Calculated properties

CsCuS (Cmcm) by PET-OMat-S (machine-learned potential) => lowest optical phonon frequency at Γ (imaginary shown as negative) 37.60 cm-1
SnAgLu (No. 186), (10-10)-oriented surface, d_slab = 8.0 Å by SOGGA (remark: doubtful: it includes the strain energy of another functional's geometry) => specific surface energy 1.48 J/m2
AlIrSc2 (No. 123) by PET-OMat-S (machine-learned potential) => average volume per atom 18.0 Å³/atom
PbIr2Y5 (No. 69), yttrium-site scandium (3-fold site), 1 in every 20 substituted by PBEsol => average DOS within approximately ±0.4 eV of the Fermi level 0.940 states/eV per atom
CoSnGe (No. 216), (110)-oriented surface, d_slab = 6.2 Å by HSEsol (remark: doubtful) => WF 4.74 eV
In3Sc2YN6 (No. 47), nitrogen-site carbon (next to 2 In and 4 Sc), 1 in every 12 substituted by r2SCAN => unit-cell parameter a 3.293 Å, lattice constant b 4.669 Å, length of lattice vector c 9.914 Å, mean dopant–neighbour distance over the 6 closest atoms 2.315 Å, volumetric strain based on volume per atom 0.886 %
NiWSi, (001)-oriented slab, ~10 Å thick, indexed on the ordered crystal's axes by HSEsol => WF 4.66 eV
AuSr2Sb (No. 225), neutral vacancy on the gold sublattice, 32 atoms per supercell by PBEsol => calculated energy separation between the highest filled and lowest empty states 0.000 eV
PtHf3S4Te4 (No. 10), 2D slab, 1 ML by HSE06+D3(BJ) => average DOS within approximately ±0.2 eV of the Fermi level 0.211 states/eV per atom
wurtz-stannite CdAg2SiS4 by PET-OMAD-S+D3(BJ) (machine-learned potential) => formation energy -0.51 eV per atom
wolframite-type iron(II) molybdate (No. 13) by HSE06 (remark: doubtful) => calculated band gap 0.35 eV
Cd6STe5 (No. 156), tellurium-site phosphorus (site 1 of 5), 1 in every 15 substituted by HSE06 => calculated energy separation between the highest filled and lowest empty states 0.000 eV
clinopyroxene CaZnGe2O6 (C2/c), (001) surface, 5.2 Å film by r2SCAN => E_vac − E_VBM 6.76 eV
MoBr3 (molybdenum tribromide) (No. 59), neutral vacancy on the molybdenum sublattice, Br-rich case, periodic cell with 32 atoms by r²SCAN+rVV10 (remark: doubtful: it includes the strain energy of another functional's geometry) => E_f -1.34 eV
CoFeSb4 (No. 10), (110)-oriented surface, d_slab = 11.2 Å by HSEsol => calculated band gap 0.00 eV
SnPdBa (No. 198), neutral native tin interstitial, 24 atoms per supercell by r2SCAN => displacement d_max of the most displaced host atom 2.479 Å